1. ordered Cd0.5Hg0.5Se (Cm, No. 8): HSE formation energy per atom -0.54 eV atom⁻¹
2. GdCuOSe (P4/nmm), +2.25% uniaxial strain along [100], other dimensions held: GGA-PBEsol (remark: without LO-TO splitting) highest Γ-point phonon frequency 485 1/cm